First-principles data

Compound  Case  Method  Remark  Al solution energy referenced to α-Al2O3 and m-HfO2 [eV per Al]  Doping-induced change in the vacuum level difference (dopant-side surface minus opposite surface) [eV]
substrate-free HfO2 film 6 cation layers thick, cut parallel to the (-111) plane of the monoclinic P21/c crystal  2×1 cell, bare, doped with 2 Al for Hf and 1 O vacancy per 87 Å² cell, dopants in the second cation layer  r²SCAN on r²SCAN+rVV10 geometries  not checked against measurements  1.420  -0.25